DFT results

Co2FeGe2 (Pmma)
functional: r2SCAN
density of states within about 0.4 eV of the Fermi level: 0.636 states/eV per atom
spin polarisation near the Fermi level: -36.02 %
largest spin moment on one atom: 2.790 μB